1. Al3AuNi4 in P4/mmm: BLYP electronic DOS in a window of about ±0.4 eV centered on the Fermi energy 0.468 states/eV per atom
2. CaHfIr in P4/nmm: r2SCAN-L electronic DOS in a window of about ±0.4 eV centered on the Fermi energy 0.896 states/eV per atom
3. Co2La6Rh in P-31m: HSEsol electronic DOS in a window of about ±0.4 eV centered on the Fermi energy 0.720 states/eV per atom
4. La9Ru4In5 in I4/mmm, neutral Ru interstitial, 36-atom cell: r²SCAN electronic DOS in a window of about ±0.4 eV centered on the Fermi energy 0.655 states/eV per atom
5. Cu5S7Si2 in P1, nickel on the copper site (site 3 of 3), 1 in 10: PBEsol electronic DOS in a window of about ±0.4 eV centered on the Fermi energy 0.411 states/eV per atom, spin polarization near EF -12.71 %, total spin magnetic moment of the cell 1.715 μB, highest spin moment of any atom 0.784 μB
6. Ag2CoSe8Sn3 in R-3m, neutral antisite selenium on the silver sublattice, 28-atom cell: PBEsol electronic DOS in a window of about ±0.4 eV centered on the Fermi energy 0.261 states/eV per atom, total spin magnetic moment of the cell 0.000 μB, highest spin moment of any atom 0.000 μB
7. Pt3SSe4Te in P3, neutral antisite platinum on the selenium sublattice (site 2 of 2), 27-atom cell: r²SCAN electronic DOS in a window of about ±0.4 eV centered on the Fermi energy 0.224 states/eV per atom
8. CuHf6Zn5 in C2/m, neutral antisite hafnium on the zinc sublattice (site 3 of 3), 24-atom cell: HSE06 electronic DOS in a window of about ±0.4 eV centered on the Fermi energy 0.704 states/eV per atom
9. AgAuBaMg2 in I4mm: r²SCAN electronic DOS in a window of about ±0.4 eV centered on the Fermi energy 0.496 states/eV per atom
10. CoGeMn2 in F-43m: r²SCAN (remark: doubtful: the run may have ended in a false, metastable or unconverged electronic or spin state) electronic DOS in a window of about ±0.4 eV centered on the Fermi energy 0.603 states/eV per atom, spin polarization near EF -38.65 %
11. Ga3IrY2 in P6_3/mmc, silicon on the gallium site, 1 in 18: r2SCAN+D3(BJ)-ATM+SOC electronic DOS in a window of about ±0.4 eV centered on the Fermi energy 0.517 states/eV per atom
12. HfTa2MoC3 in R3m: r²SCAN electronic DOS in a window of about ±0.4 eV centered on the Fermi energy 0.253 states/eV per atom
13. Pt6VW in P-6m2: HLE17 electronic DOS in a window of about ±0.4 eV centered on the Fermi energy 0.852 states/eV per atom
14. CaO3Ru in Cmcm, indium on the ruthenium site, 1 in 6: vdW-DF2 electronic DOS in a window of about ±0.4 eV centered on the Fermi energy 0.785 states/eV per atom
15. gamma-TiCu in P4/nmm, Sn substituting for Cu, 1 in 16: LDA electronic DOS in a window of about ±0.4 eV centered on the Fermi energy 0.586 states/eV per atom
16. ordered Sn0.375Ge0.375Si0.25 in R3m: HSE06 electronic DOS in a window of about ±0.4 eV centered on the Fermi energy 0.094 states/eV per atom
17. In3GaBi4 in P-43m, Si substituting for Ga, 1 in 4: AM05 electronic DOS in a window of about ±0.4 eV centered on the Fermi energy 0.465 states/eV per atom
18. Al3LaNi2 in P6/mmm, yttrium on the lanthanum site, 1 in 9: PBEsol electronic DOS in a window of about ±0.4 eV centered on the Fermi energy 0.635 states/eV per atom
19. Ga2Mg in I4/mmm, aluminum on the magnesium site, 1 in 9: LDA (remark: doubtful) electronic DOS in a window of about ±0.4 eV centered on the Fermi energy 0.386 states/eV per atom
20. Co2LiO4 in Fd-3m: r²SCAN electronic DOS in a window of about ±0.4 eV centered on the Fermi energy 0.659 states/eV per atom, spin polarization near EF -75.77 %, highest spin moment of any atom 0.379 μB
21. HfTa2VC3 in R3m: MS1 electronic DOS in a window of about ±0.4 eV centered on the Fermi energy 0.545 states/eV per atom
22. MgSc3SnZr3 in Pm: PBEsol electronic DOS in a window of about ±0.4 eV centered on the Fermi energy 1.242 states/eV per atom, GH 40.48 GPa, Young's modulus (Voigt–Reuss–Hill average) 103.7 GPa, maximum phonon frequency at Γ (simulation cell) 258.5 cm^-1, formation energy referenced to the P-6m2 phases of MgZr6Sn and MgSc6Sn 28.59 meV/atom, isotropic Poisson ratio (VRH) 0.281
23. Ga12Mg in Im-3: HSE06 electronic DOS in a window of about ±0.4 eV centered on the Fermi energy 0.329 states/eV per atom
24. Au6CaZn6 in P6/mmm, neutral antisite gold on the zinc sublattice, 39-atom cell: HSE06 electronic DOS in a window of about ±0.4 eV centered on the Fermi energy 0.286 states/eV per atom